Calculated properties

At the HSE06 level, a stack of orthorhombic Hf0.5Zr0.5O2 between TiN(111) electrodes (interface number 1) (remark: one small model of the interface; run without spin; this method failed its lab check) shows an electron injection barrier from the gate Fermi level into the oxide conduction band of 0.73 eV.
According to optB88-vdW//PBE0-D3(BJ), the gas-phase reaction Ta((CH3)3CN)(N(CH3)2)3 → Ta((CH3)3CN)(CH3NCH2)(N(CH3)2) + HN(CH3)2 (remark: not checked against measurements) has a molar reaction enthalpy at 298 K of 261.0 kJ/mol.